First-principles data

Formula, Space group, Functional, Remark, Result
RbIO2F2, "Pca21, #29", r2SCAN meta-GGA, signs depend on the cell's orientation, linear electrooptic coefficient r33 (ionic term) 2.41 pm/V; linear electrooptic coefficient r42 (ionic term) 1.04 pm/V; linear electrooptic coefficient r13 (ionic term) 0.55 pm/V; linear electrooptic coefficient r23 (ionic term) 0.12 pm/V; linear electrooptic coefficient r51 (ionic term) 0.31 pm/V
AgBO2, Cc, r2SCAN meta-GGA, signs depend on the cell's orientation, linear electrooptic coefficient r13 (ionic term) 3.80 pm/V; linear electrooptic coefficient r33 (ionic term) 2.24 pm/V; linear electrooptic coefficient r23 (ionic term) -1.17 pm/V; linear electrooptic coefficient r42 (ionic term) -0.63 pm/V; linear electrooptic coefficient r11 (ionic term) 0.46 pm/V; linear electrooptic coefficient r53 (ionic term) 0.67 pm/V